Relaxed structures from a DFT study of the reaction O-H* + Sn(OtBu)4 → O-Sn(OtBu)3* + tBuOH (first ligand exchange) on hydroxylated rutile SnO2(110), with 4.7 terminal OH and 4.7 bridging OH per nm²

They can include metastable forms and reference structures, such as a clean host or a free molecule. Learned potentials proposed many of the starting structures, and made any amorphous part.

A slab (C16H60O112Sn49), relaxed in r2SCAN+rVV10 with the first 90 atoms held:
237
Lattice="11.7086 0 0 4.0184 10.9974 0 0 0 35" pbc="T T F"
H 0.828 0.143 6.003
H 3.453 1.976 6.006
H 6.062 3.806 6
H 8.692 5.643 6.003
H 11.317 7.475 6.007
H 13.927 9.304 6.001
O 2.922 1.295 6.444
O 5.537 3.125 6.444
O 8.164 4.962 6.444
O 10.786 6.794 6.445
O 13.402 8.622 6.445
O 4.319 10.459 6.444
H 6.565 1.755 6.693
H 9.187 3.588 6.692
H 11.807 5.422 6.694
H 2.718 7.256 6.695
H 5.341 9.089 6.694
H 7.963 10.921 6.693
O 7.095 1.01 7.107
O 9.716 2.843 7.107
O 12.337 4.676 7.109
O 3.249 6.51 7.108
O 5.871 8.343 7.108
O 8.492 10.176 7.108
O 9.669 0.12 8.24
O 12.29 1.953 8.241
O 3.202 3.786 8.242
O 5.824 5.619 8.24
O 8.445 7.452 8.241
O 11.066 9.284 8.242
Sn 2.659 1.777 8.392
Sn 5.279 3.61 8.392
Sn 7.901 5.443 8.391
Sn 10.522 7.275 8.392
Sn 13.143 9.109 8.392
Sn 4.056 10.942 8.392
Sn 8.5 1.793 8.464
Sn 11.122 3.626 8.466
Sn 2.034 5.459 8.466
Sn 4.655 7.292 8.465
Sn 7.277 9.125 8.466
Sn 9.898 10.958 8.466
O 4.719 1.633 8.638
O 7.339 3.466 8.635
O 9.961 5.299 8.638
O 12.582 7.132 8.639
O 3.494 8.965 8.635
O 6.116 10.798 8.637
O 7.262 0.776 9.745
O 9.883 2.609 9.745
O 12.504 4.442 9.746
O 3.417 6.274 9.745
O 6.038 8.107 9.745
O 8.659 9.94 9.746
O 11.658 0.071 10.449
O 2.571 1.904 10.45
O 5.192 3.738 10.449
O 7.813 5.571 10.449
O 10.434 7.403 10.45
O 13.055 9.236 10.45
Sn 1.314 0.911 11.747
O 5.114 1.058 11.712
Sn 3.936 2.744 11.747
O 7.735 2.891 11.712
Sn 6.556 4.577 11.747
O 10.356 4.724 11.713
Sn 9.178 6.41 11.747
O 12.977 6.557 11.713
Sn 11.799 8.243 11.747
O 3.89 8.39 11.713
Sn 14.42 10.076 11.748
O 6.511 10.223 11.714
Sn 7.173 0.905 11.802
Sn 9.794 2.737 11.802
Sn 12.415 4.57 11.802
Sn 3.328 6.403 11.802
Sn 5.949 8.236 11.802
Sn 8.57 10.069 11.802
O 9.226 0.759 11.857
O 11.847 2.592 11.857
O 2.76 4.425 11.857
O 5.381 6.258 11.858
O 8.002 8.091 11.858
O 10.623 9.924 11.857
O 2.657 1.782 13.054
O 5.278 3.615 13.054
O 7.899 5.448 13.054
O 10.52 7.281 13.055
O 13.141 9.114 13.055
O 4.054 10.947 13.054
O 7.114 0.974 13.845
O 9.742 2.814 13.845
O 12.365 4.649 13.847
O 3.283 6.471 13.851
O 5.905 8.304 13.851
O 8.524 10.134 13.853
O 9.641 0.166 15.036
O 12.264 2.003 15.033
O 5.794 5.664 15.048
O 8.418 7.497 15.043
Sn 11.698 0.021 15.098
Sn 2.601 1.848 15.115
Sn 8.463 1.844 15.144
Sn 5.224 3.684 15.097
O 3.169 3.827 15.059
Sn 7.85 5.517 15.092
Sn 10.472 7.352 15.095
Sn 13.099 9.188 15.101
O 11.042 9.33 15.059
Sn 5.838 0.01 15.161
O 4.659 1.697 15.196
O 7.283 3.531 15.187
Sn 11.09 3.681 15.151
O 9.91 5.365 15.187
Sn 13.709 5.515 15.152
O 12.532 7.201 15.197
Sn 4.628 7.35 15.158
O 3.447 9.027 15.181
Sn 7.241 9.175 15.16
O 6.069 10.86 15.183
O 7.208 0.847 16.439
O 9.831 2.684 16.44
O 12.453 4.528 16.453
O 3.365 6.364 16.454
O 5.983 8.2 16.475
O 8.593 10.011 16.47
O 11.633 0.131 17.132
O 7.755 5.655 17.138
O 10.383 7.478 17.148
O 2.494 1.939 17.188
O 5.116 3.818 17.152
O 13.056 9.299 17.161
O 5.054 1.118 18.236
O 7.672 2.955 18.226
O 10.305 4.788 18.26
O 12.947 6.619 18.29
Sn 3.888 2.777 18.435
Sn 6.516 4.619 18.41
Sn 9.144 6.448 18.416
Sn 11.784 8.295 18.41
O 3.879 8.45 18.356
O 6.464 10.26 18.406
Sn 1.24 0.943 18.506
Sn 7.112 0.982 18.492
Sn 9.735 2.807 18.489
Sn 12.366 4.645 18.512
Sn 3.293 6.465 18.5
Sn 5.911 8.308 18.549
Sn 8.537 10.134 18.534
Sn 14.415 10.154 18.458
O 9.169 0.813 18.642
O 10.617 9.961 18.629
O 11.807 2.661 18.667
O 2.736 4.466 18.669
O 5.37 6.305 18.664
O 7.972 8.119 18.715
O 7.918 5.379 19.749
O 2.672 1.773 19.828
O 5.302 3.573 19.786
O 10.569 7.24 19.761
O 13.162 9.075 19.791
O 4.009 10.971 19.75
H 5.843 2.826 20.187
H 8.451 4.623 20.16
H 11.09 6.499 20.192
H 13.688 8.352 20.221
H 3.171 1.064 20.309
O 6.837 1.454 20.445
O 9.398 3.314 20.432
O 12.101 5.12 20.471
O 3.115 6.95 20.467
O 8.418 10.668 20.456
O 5.644 8.432 20.712
H 6.206 0.811 20.813
H 8.836 2.642 20.847
H 4.79 7.956 20.823
H 11.567 4.434 20.897
H 2.66 6.255 20.961
H 4.017 10.512 21.112
H 8.636 7.162 21.171
H 8.383 9.978 21.157
H 10.893 1.669 21.369
H 13.199 10.886 21.522
H 10.427 8.828 21.84
O 3.999 10.17 22.1
H 4.461 1.804 22.166
H 5.15 6.216 22.199
C 8.562 6.848 22.205
C 11.164 1.541 22.413
H 9.282 6.044 22.384
H 7.559 6.457 22.363
H 12.224 1.75 22.528
O 7.978 9.134 22.644
Sn 5.996 9.423 22.564
C 13.425 10.767 22.582
H 3.045 7.826 22.69
C 10.854 0.13 22.88
H 5.051 0.295 22.892
O 2.293 0.361 22.855
C 10.253 8.561 22.884
H 13.206 9.738 22.868
H 10.585 2.255 23.004
H 8.744 0.434 23.142
C 4.57 1.248 23.1
H 2.436 2.941 23.059
C 8.825 8.052 23.083
H 10.973 7.787 23.162
H 4.462 5.063 23.34
C 5.094 5.95 23.258
H 10.432 9.439 23.508
H 6.093 5.685 23.606
C 3.206 1.037 23.747
H 2.505 6.453 23.669
C 3.084 7.38 23.683
H 5.212 1.831 23.766
C 2.574 2.408 24.003
O 5.351 8.264 24.012
C 4.523 7.088 24.099
H 14.312 8.06 24.387
C 15.185 10.958 24.354
H 1.605 2.311 24.494
H 0.486 0.249 24.563
H 3.228 3.003 24.645
C 8.588 7.721 24.552
H 7.533 7.514 24.732
H 15.036 9.932 24.684
H 9.173 6.841 24.829
H 10.505 0.611 24.927
H 7.804 10.294 24.878
C 3.349 0.277 25.059
H 8.896 8.544 25.199
H 2.38 0.146 25.545
C 4.562 6.705 25.576
H 4.001 0.818 25.748
H 3.934 5.83 25.759
H 5.583 6.473 25.883
H 4.196 7.532 26.187

A slab (C16H60O112Sn49), relaxed in r2SCAN+rVV10 with the first 90 atoms held:
237
Lattice="11.7086 0 0 4.0184 10.9974 0 0 0 35" pbc="T T F"
H 0.828 0.143 6.003
H 3.453 1.976 6.006
H 6.062 3.806 6
H 8.692 5.643 6.003
H 11.317 7.475 6.007
H 13.927 9.304 6.001
O 2.922 1.295 6.444
O 5.537 3.125 6.444
O 8.164 4.962 6.444
O 10.786 6.794 6.445
O 13.402 8.622 6.445
O 4.319 10.459 6.444
H 6.565 1.755 6.693
H 9.187 3.588 6.692
H 11.807 5.422 6.694
H 2.718 7.256 6.695
H 5.341 9.089 6.694
H 7.963 10.921 6.693
O 7.095 1.01 7.107
O 9.716 2.843 7.107
O 12.337 4.676 7.109
O 3.249 6.51 7.108
O 5.871 8.343 7.108
O 8.492 10.176 7.108
O 9.669 0.12 8.24
O 12.29 1.953 8.241
O 3.202 3.786 8.242
O 5.824 5.619 8.24
O 8.445 7.452 8.241
O 11.066 9.284 8.242
Sn 2.659 1.777 8.392
Sn 5.279 3.61 8.392
Sn 7.901 5.443 8.391
Sn 10.522 7.275 8.392
Sn 13.143 9.109 8.392
Sn 4.056 10.942 8.392
Sn 8.5 1.793 8.464
Sn 11.122 3.626 8.466
Sn 2.034 5.459 8.466
Sn 4.655 7.292 8.465
Sn 7.277 9.125 8.466
Sn 9.898 10.958 8.466
O 4.719 1.633 8.638
O 7.339 3.466 8.635
O 9.961 5.299 8.638
O 12.582 7.132 8.639
O 3.494 8.965 8.635
O 6.116 10.798 8.637
O 7.262 0.776 9.745
O 9.883 2.609 9.745
O 12.504 4.442 9.746
O 3.417 6.274 9.745
O 6.038 8.107 9.745
O 8.659 9.94 9.746
O 11.658 0.071 10.449
O 2.571 1.904 10.45
O 5.192 3.738 10.449
O 7.813 5.571 10.449
O 10.434 7.403 10.45
O 13.055 9.236 10.45
Sn 1.314 0.911 11.747
O 5.114 1.058 11.712
Sn 3.936 2.744 11.747
O 7.735 2.891 11.712
Sn 6.556 4.577 11.747
O 10.356 4.724 11.713
Sn 9.178 6.41 11.747
O 12.977 6.557 11.713
Sn 11.799 8.243 11.747
O 3.89 8.39 11.713
Sn 14.42 10.076 11.748
O 6.511 10.223 11.714
Sn 7.173 0.905 11.802
Sn 9.794 2.737 11.802
Sn 12.415 4.57 11.802
Sn 3.328 6.403 11.802
Sn 5.949 8.236 11.802
Sn 8.57 10.069 11.802
O 9.226 0.759 11.857
O 11.847 2.592 11.857
O 2.76 4.425 11.857
O 5.381 6.258 11.858
O 8.002 8.091 11.858
O 10.623 9.924 11.857
O 2.657 1.782 13.054
O 5.278 3.615 13.054
O 7.899 5.448 13.054
O 10.52 7.281 13.055
O 13.141 9.114 13.055
O 4.054 10.947 13.054
O 7.129 0.97 13.849
O 9.737 2.81 13.845
O 12.361 4.647 13.844
O 3.279 6.482 13.847
O 8.524 10.134 13.849
O 5.902 8.3 13.852
O 12.264 2 15.031
O 3.174 3.832 15.032
O 8.416 7.496 15.047
O 11.036 9.327 15.045
Sn 11.703 0.024 15.101
O 9.647 0.167 15.057
Sn 2.61 1.852 15.101
Sn 5.221 3.683 15.114
Sn 11.087 3.678 15.147
Sn 7.847 5.517 15.101
Sn 13.709 5.511 15.147
O 5.792 5.663 15.064
Sn 10.469 7.348 15.096
Sn 13.092 9.186 15.091
Sn 5.844 0.012 15.152
O 4.672 1.696 15.18
Sn 8.463 1.846 15.158
O 7.281 3.531 15.197
O 9.905 5.364 15.188
O 12.528 7.198 15.191
Sn 4.622 7.35 15.164
O 3.443 9.034 15.191
Sn 7.244 9.177 15.154
O 6.07 10.859 15.178
O 9.832 2.688 16.442
O 12.451 4.518 16.446
O 3.364 6.344 16.445
O 7.201 0.846 16.457
O 5.989 8.204 16.469
O 8.598 10.03 16.463
O 2.539 1.955 17.138
O 13.001 9.312 17.139
O 11.667 0.138 17.157
O 5.113 3.778 17.184
O 7.748 5.657 17.159
O 10.369 7.481 17.15
O 7.679 2.957 18.225
O 3.836 8.44 18.229
O 10.296 4.799 18.258
O 12.922 6.619 18.261
O 5.077 1.107 18.354
Sn 6.511 4.612 18.429
Sn 9.132 6.463 18.437
Sn 11.768 8.285 18.407
Sn 14.406 10.125 18.395
O 6.501 10.28 18.407
Sn 1.305 0.985 18.475
Sn 7.144 0.974 18.515
Sn 3.865 2.772 18.5
Sn 9.736 2.817 18.495
Sn 12.358 4.642 18.501
Sn 3.276 6.472 18.497
Sn 5.898 8.3 18.532
Sn 8.522 10.154 18.517
O 9.223 0.796 18.609
O 11.795 2.647 18.657
O 2.721 4.488 18.672
O 5.351 6.29 18.658
O 7.981 8.146 18.695
O 10.6 9.953 18.678
O 2.641 1.778 19.757
O 5.304 3.592 19.825
O 7.921 5.4 19.795
O 10.543 7.259 19.789
O 13.178 9.068 19.757
O 4.071 10.881 19.775
H 8.461 4.65 20.192
H 11.075 6.5 20.19
H 13.707 8.326 20.177
H 4.59 10.125 20.195
H 5.809 2.88 20.293
O 7.061 1.503 20.446
O 12.052 5.153 20.449
O 9.451 3.264 20.451
O 3.018 6.967 20.455
O 5.494 8.717 20.468
O 8.712 10.319 20.658
H 8.816 2.607 20.789
H 4.878 8.047 20.806
H 9.585 9.891 20.759
H 11.495 4.485 20.874
H 2.493 6.285 20.897
H 7.066 0.772 21.104
H 2.722 1.224 21.081
H 11.851 1.493 21.533
H 1.758 3.327 21.456
H 7.455 8.383 21.722
H 13.18 10.366 21.667
H 11.634 8.267 21.83
O 2.731 0.835 22.055
H 7.34 3.251 22.284
O 10.689 10.623 22.365
C 2.055 3.155 22.488
H 8.976 7.832 22.461
Sn 4.718 0.175 22.581
C 12.118 1.282 22.568
H 3.102 3.423 22.598
H 5.315 4.631 22.598
H 7.502 6.874 22.619
C 7.895 7.894 22.591
C 13.044 10.499 22.74
H 0.264 0.218 22.755
C 1.833 1.704 22.88
O 4.967 2.102 22.93
C 11.628 8.455 22.904
H 9.126 0.561 22.975
H 1.447 3.798 23.129
H 5.672 9.407 23.094
H 11.433 1.842 23.21
C 11.685 9.954 23.177
H 7.634 1.813 23.261
C 7.273 2.837 23.291
H 10.727 8.017 23.332
H 12.491 7.953 23.349
H 13.843 9.963 23.257
C 5.326 4.326 23.647
C 5.831 2.888 23.775
H 7.918 3.423 23.949
H 5.52 7.825 23.867
C 7.525 8.628 23.874
C 6.011 8.799 23.934
O 8.156 9.929 23.974
H 4.319 4.426 24.053
H 5.986 4.998 24.199
C 2.149 1.459 24.341
H 2.024 0.411 24.603
H 3.167 1.763 24.576
C 11.471 10.215 24.663
H 7.632 0.265 24.906
H 1.468 2.056 24.95
H 5.709 9.27 24.872
H 9.106 7.717 25.04
H 10.456 9.942 24.96
C 8.026 7.866 25.098
C 5.714 2.43 25.226
H 7.544 6.889 25.162
H 12.172 9.615 25.247
H 5.893 1.358 25.319
H 4.721 2.643 25.622
H 6.443 2.949 25.854
H 7.803 8.427 26.007

A slab (C16H60O112Sn49), relaxed in r2SCAN+rVV10 with the first 90 atoms held:
237
Lattice="11.7086 0 0 4.0184 10.9974 0 0 0 35" pbc="T T F"
H 0.828 0.143 6.003
H 3.453 1.976 6.006
H 6.062 3.806 6
H 8.692 5.643 6.003
H 11.317 7.475 6.007
H 13.927 9.304 6.001
O 2.922 1.295 6.444
O 5.537 3.125 6.444
O 8.164 4.962 6.444
O 10.786 6.794 6.445
O 13.402 8.622 6.445
O 4.319 10.459 6.444
H 6.565 1.755 6.693
H 9.187 3.588 6.692
H 11.807 5.422 6.694
H 2.718 7.256 6.695
H 5.341 9.089 6.694
H 7.963 10.921 6.693
O 7.095 1.01 7.107
O 9.716 2.843 7.107
O 12.337 4.676 7.109
O 3.249 6.51 7.108
O 5.871 8.343 7.108
O 8.492 10.176 7.108
O 9.669 0.12 8.24
O 12.29 1.953 8.241
O 3.202 3.786 8.242
O 5.824 5.619 8.24
O 8.445 7.452 8.241
O 11.066 9.284 8.242
Sn 2.659 1.777 8.392
Sn 5.279 3.61 8.392
Sn 7.901 5.443 8.391
Sn 10.522 7.275 8.392
Sn 13.143 9.109 8.392
Sn 4.056 10.942 8.392
Sn 8.5 1.793 8.464
Sn 11.122 3.626 8.466
Sn 2.034 5.459 8.466
Sn 4.655 7.292 8.465
Sn 7.277 9.125 8.466
Sn 9.898 10.958 8.466
O 4.719 1.633 8.638
O 7.339 3.466 8.635
O 9.961 5.299 8.638
O 12.582 7.132 8.639
O 3.494 8.965 8.635
O 6.116 10.798 8.637
O 7.262 0.776 9.745
O 9.883 2.609 9.745
O 12.504 4.442 9.746
O 3.417 6.274 9.745
O 6.038 8.107 9.745
O 8.659 9.94 9.746
O 11.658 0.071 10.449
O 2.571 1.904 10.45
O 5.192 3.738 10.449
O 7.813 5.571 10.449
O 10.434 7.403 10.45
O 13.055 9.236 10.45
Sn 1.314 0.911 11.747
O 5.114 1.058 11.712
Sn 3.936 2.744 11.747
O 7.735 2.891 11.712
Sn 6.556 4.577 11.747
O 10.356 4.724 11.713
Sn 9.178 6.41 11.747
O 12.977 6.557 11.713
Sn 11.799 8.243 11.747
O 3.89 8.39 11.713
Sn 14.42 10.076 11.748
O 6.511 10.223 11.714
Sn 7.173 0.905 11.802
Sn 9.794 2.737 11.802
Sn 12.415 4.57 11.802
Sn 3.328 6.403 11.802
Sn 5.949 8.236 11.802
Sn 8.57 10.069 11.802
O 9.226 0.759 11.857
O 11.847 2.592 11.857
O 2.76 4.425 11.857
O 5.381 6.258 11.858
O 8.002 8.091 11.858
O 10.623 9.924 11.857
O 2.657 1.782 13.054
O 5.278 3.615 13.054
O 7.899 5.448 13.054
O 10.52 7.281 13.055
O 13.141 9.114 13.055
O 4.054 10.947 13.054
O 7.117 0.976 13.847
O 9.741 2.812 13.846
O 12.364 4.646 13.846
O 3.283 6.468 13.849
O 5.906 8.303 13.849
O 8.526 10.134 13.851
O 9.641 0.167 15.032
O 12.261 2 15.036
O 5.796 5.663 15.048
O 8.416 7.495 15.046
Sn 11.696 0.018 15.098
Sn 2.601 1.848 15.11
Sn 5.227 3.684 15.098
O 3.172 3.829 15.062
Sn 7.85 5.515 15.099
Sn 10.471 7.351 15.093
Sn 13.101 9.188 15.102
O 11.044 9.331 15.063
Sn 5.841 0.012 15.159
O 4.66 1.698 15.197
Sn 8.464 1.844 15.151
O 7.285 3.531 15.189
Sn 11.087 3.678 15.153
O 9.908 5.363 15.188
Sn 13.708 5.515 15.152
O 12.532 7.201 15.192
Sn 4.628 7.348 15.153
O 3.449 9.026 15.173
Sn 7.242 9.175 15.159
O 6.068 10.86 15.182
O 7.201 0.86 16.449
O 12.451 4.523 16.447
O 9.827 2.686 16.45
O 3.368 6.365 16.452
O 5.981 8.195 16.468
O 8.595 10.017 16.463
O 11.621 0.121 17.133
O 10.38 7.471 17.141
O 2.497 1.94 17.175
O 5.135 3.812 17.155
O 7.756 5.641 17.154
O 13.067 9.305 17.158
O 5.05 1.114 18.269
O 7.679 2.956 18.274
O 10.302 4.784 18.274
O 12.94 6.615 18.255
Sn 3.889 2.783 18.417
Sn 6.52 4.619 18.437
Sn 9.146 6.449 18.427
Sn 11.784 8.295 18.386
O 3.886 8.45 18.371
O 6.47 10.262 18.379
Sn 1.236 0.934 18.483
Sn 7.115 0.979 18.506
Sn 9.746 2.8 18.509
Sn 12.366 4.644 18.503
Sn 3.286 6.472 18.499
Sn 5.923 8.302 18.539
Sn 8.536 10.128 18.524
Sn 14.42 10.151 18.486
O 10.615 9.959 18.62
O 9.171 0.807 18.652
O 11.819 2.66 18.652
O 2.738 4.467 18.661
O 5.361 6.297 18.671
O 7.978 8.115 18.672
O 10.576 7.237 19.75
O 2.669 1.765 19.798
O 5.293 3.564 19.79
O 7.926 5.401 19.79
O 13.15 9.056 19.775
O 4.024 10.986 19.771
H 5.823 2.815 20.199
H 8.454 4.651 20.2
H 11.113 6.497 20.169
H 13.673 8.313 20.192
H 3.166 1.057 20.265
O 6.826 1.421 20.466
O 9.472 3.283 20.464
O 12.12 5.137 20.461
O 3.011 6.957 20.456
O 8.396 10.533 20.49
O 5.711 8.458 20.658
H 6.22 0.752 20.824
H 4.822 8.085 20.82
H 8.924 2.607 20.89
H 11.571 4.47 20.897
H 2.498 6.267 20.903
H 8.498 9.72 21.043
H 4.336 10.553 21.173
H 13.607 10.786 21.477
H 4.936 6.076 21.56
H 9.446 6.263 21.691
H 10.711 8.526 21.665
H 11.174 1.7 21.812
H 3.935 1.225 22.059
O 8.133 8.428 22.136
H 6.575 6.038 22.223
O 4.51 10.303 22.161
H 2.228 1.593 22.389
C 5.531 5.797 22.429
H 13.808 9.302 22.431
H 5.45 4.712 22.54
C 13.819 10.392 22.47
Sn 6.318 9.144 22.594
C 10.45 8.662 22.714
C 3.238 1.629 22.795
C 9.322 6.432 22.758
C 11.203 1.412 22.865
H 10.347 9.729 22.909
H 3.499 2.677 22.966
H 3.073 7.012 22.984
C 9.155 7.923 23.042
C 15.147 10.897 23.006
H 8.451 5.868 23.095
H 13.015 10.716 23.136
H 12.106 1.814 23.319
H 10.2 6.045 23.28
H 11.269 8.284 23.33
H 10.343 1.866 23.363
H 5.394 0.228 23.682
H 3.166 5.388 23.691
C 5.041 6.49 23.696
C 3.517 6.42 23.786
O 5.388 7.885 23.751
O 6.823 10.499 23.935
C 3.353 0.821 24.077
C 15.347 10.428 24.433
C 4.827 0.732 24.464
C 8.789 8.114 24.508
H 3.478 9.354 24.509
H 5.24 1.737 24.586
H 3.174 6.817 24.743
H 7.82 7.663 24.73
H 6.746 5.765 24.833
H 8.739 9.165 24.773
H 4.643 10.646 24.789
C 5.661 5.829 24.926
H 1.546 1.658 24.968
H 5.271 4.816 25.048
H 9.539 7.627 25.135
H 14.625 10.94 25.071
C 2.59 1.487 25.224
H 4.957 0.193 25.403
H 3.045 2.45 25.468
H 5.421 6.406 25.82
H 2.627 0.851 26.11

A slab (C16H60O112Sn49), relaxed in r2SCAN+rVV10 with the first 90 atoms held:
237
Lattice="11.7086 0 0 4.0184 10.9974 0 0 0 35" pbc="T T F"
H 0.828 0.143 6.003
H 3.453 1.976 6.006
H 6.062 3.806 6
H 8.692 5.643 6.003
H 11.317 7.475 6.007
H 13.927 9.304 6.001
O 2.922 1.295 6.444
O 5.537 3.125 6.444
O 8.164 4.962 6.444
O 10.786 6.794 6.445
O 13.402 8.622 6.445
O 4.319 10.459 6.444
H 6.565 1.755 6.693
H 9.187 3.588 6.692
H 11.807 5.422 6.694
H 2.718 7.256 6.695
H 5.341 9.089 6.694
H 7.963 10.921 6.693
O 7.095 1.01 7.107
O 9.716 2.843 7.107
O 12.337 4.676 7.109
O 3.249 6.51 7.108
O 5.871 8.343 7.108
O 8.492 10.176 7.108
O 9.669 0.12 8.24
O 12.29 1.953 8.241
O 3.202 3.786 8.242
O 5.824 5.618 8.24
O 8.445 7.452 8.241
O 11.066 9.284 8.242
Sn 2.659 1.777 8.392
Sn 5.279 3.61 8.392
Sn 7.901 5.443 8.391
Sn 10.522 7.275 8.392
Sn 13.143 9.109 8.392
Sn 4.056 10.942 8.392
Sn 8.5 1.793 8.464
Sn 11.122 3.626 8.466
Sn 2.034 5.459 8.466
Sn 4.655 7.292 8.465
Sn 7.277 9.125 8.466
Sn 9.898 10.958 8.466
O 4.719 1.633 8.638
O 7.339 3.466 8.635
O 9.961 5.299 8.638
O 12.582 7.132 8.638
O 3.494 8.965 8.635
O 6.116 10.798 8.637
O 7.262 0.776 9.745
O 9.883 2.609 9.745
O 12.504 4.442 9.746
O 3.417 6.274 9.746
O 6.038 8.107 9.745
O 8.659 9.94 9.746
O 11.658 0.071 10.449
O 2.571 1.904 10.45
O 5.192 3.738 10.449
O 7.813 5.57 10.449
O 10.434 7.403 10.45
O 13.056 9.236 10.45
Sn 1.314 0.911 11.747
O 5.114 1.058 11.712
Sn 3.936 2.744 11.747
O 7.735 2.891 11.712
Sn 6.556 4.577 11.747
O 10.356 4.724 11.713
Sn 9.178 6.41 11.747
O 12.977 6.557 11.713
Sn 11.799 8.243 11.747
O 3.89 8.39 11.713
Sn 14.42 10.076 11.748
O 6.511 10.223 11.714
Sn 7.173 0.904 11.802
Sn 9.794 2.737 11.802
Sn 12.415 4.57 11.802
Sn 3.328 6.403 11.802
Sn 5.949 8.236 11.802
Sn 8.57 10.069 11.802
O 9.226 0.759 11.857
O 11.847 2.592 11.857
O 2.76 4.425 11.858
O 5.381 6.258 11.858
O 8.002 8.091 11.858
O 10.623 9.924 11.857
O 2.657 1.782 13.054
O 5.278 3.615 13.054
O 7.899 5.448 13.054
O 10.52 7.28 13.054
O 13.141 9.114 13.054
O 4.054 10.947 13.054
O 7.121 0.978 13.847
O 9.745 2.811 13.847
O 5.895 8.306 13.85
O 8.518 10.142 13.847
O 12.368 4.643 13.851
O 3.277 6.475 13.852
O 9.64 0.164 15.039
O 12.262 1.999 15.043
O 3.177 3.832 15.044
O 5.796 5.663 15.046
O 8.418 7.497 15.045
O 11.039 9.33 15.043
Sn 11.693 0.02 15.097
Sn 2.607 1.854 15.095
Sn 5.229 3.686 15.098
Sn 7.849 5.52 15.099
Sn 10.471 7.351 15.099
Sn 13.092 9.184 15.101
Sn 5.845 0.013 15.152
O 4.667 1.699 15.191
Sn 8.467 1.846 15.15
O 7.288 3.532 15.193
Sn 11.089 3.681 15.156
O 9.908 5.365 15.19
Sn 13.711 5.513 15.163
O 12.529 7.198 15.195
Sn 4.618 7.343 15.164
O 3.441 9.03 15.191
Sn 7.239 9.177 15.153
O 6.063 10.864 15.19
O 9.831 2.679 16.449
O 8.611 10.011 16.446
O 7.213 0.851 16.451
O 12.453 4.52 16.459
O 3.365 6.348 16.469
O 5.989 8.179 16.455
O 11.599 0.148 17.149
O 2.516 1.988 17.147
O 5.14 3.817 17.156
O 7.76 5.648 17.157
O 10.385 7.476 17.156
O 13 9.311 17.157
O 10.295 4.784 18.249
O 6.464 10.288 18.241
O 5.065 1.124 18.254
O 7.685 2.952 18.276
O 12.932 6.619 18.289
O 3.839 8.454 18.26
Sn 1.28 0.96 18.419
Sn 3.901 2.794 18.426
Sn 6.525 4.629 18.433
Sn 9.145 6.461 18.437
Sn 11.763 8.289 18.438
Sn 14.387 10.123 18.434
Sn 7.123 0.975 18.508
Sn 9.746 2.808 18.503
Sn 12.36 4.646 18.52
Sn 3.279 6.478 18.541
Sn 5.895 8.311 18.513
Sn 8.518 10.143 18.499
O 9.199 0.801 18.674
O 11.821 2.634 18.655
O 2.732 4.467 18.685
O 5.361 6.301 18.676
O 7.977 8.135 18.668
O 10.594 9.965 18.661
O 2.688 1.729 19.773
O 5.312 3.571 19.789
O 7.927 5.41 19.798
O 10.546 7.242 19.798
O 13.164 9.074 19.789
O 4.088 10.916 19.779
H 3.227 0.983 20.179
H 5.84 2.824 20.201
H 8.459 4.665 20.207
H 11.076 6.482 20.204
H 13.689 8.334 20.222
H 4.621 10.17 20.198
O 5.683 8.883 20.435
O 8.279 10.652 20.449
O 6.845 1.433 20.465
O 9.494 3.295 20.458
O 12.011 5.105 20.456
O 3.068 7.03 20.47
H 11.418 4.436 20.833
H 6.268 0.762 20.861
H 8.97 2.614 20.902
H 7.741 9.98 20.89
H 2.854 6.341 21.119
H 5.395 8.2 21.064
H 3.199 4.071 21.257
H 7.638 7.971 21.518
H 13.954 10.588 21.837
H 15.074 9.226 21.958
C 2.884 3.676 22.222
H 3.13 2.613 22.252
H 1.802 3.789 22.3
H 5.426 4.778 22.287
H 12.018 8.954 22.414
C 7.947 7.789 22.547
C 14.576 10.017 22.529
H 6.292 10.054 22.486
H 13.171 7.622 22.557
H 8.11 6.715 22.657
H 8.893 8.305 22.729
H 15.34 10.681 22.939
O 5.661 7.589 23.123
C 12.698 8.444 23.1
H 5.406 3.258 23.203
C 5.094 4.305 23.213
O 3.159 5.796 23.219
C 3.58 4.41 23.353
C 6.88 8.255 23.535
C 6.659 9.764 23.472
C 13.74 9.415 23.646
H 7.587 10.303 23.68
H 8.371 0.096 23.832
H 12.116 8.016 23.919
H 5.601 4.787 24.056
Sn 4.074 7.215 24.23
H 5.914 10.067 24.212
C 13.068 10.514 24.462
O 14.602 8.74 24.583
C 3.118 3.859 24.697
H 3.331 2.789 24.758
H 2.042 4.003 24.809
H 9.801 0.188 24.879
C 7.292 7.847 24.943
H 7.364 6.761 25.026
H 8.266 8.278 25.183
H 12.498 10.078 25.284
H 3.633 4.359 25.518
H 6.574 8.196 25.687
O 4.604 6.58 26.007
H 13.716 7.353 26.424
H 3.857 9.053 26.817
H 2.248 5.662 26.92
C 2.46 6.701 27.175
C 3.965 6.936 27.251
C 4.265 8.394 27.586
H 5.343 8.551 27.659
H 4.391 4.968 28.032
H 13.699 6.92 28.137
C 4.597 6.009 28.283
H 5.678 6.152 28.302
H 3.816 8.669 28.543
H 4.198 6.214 29.278
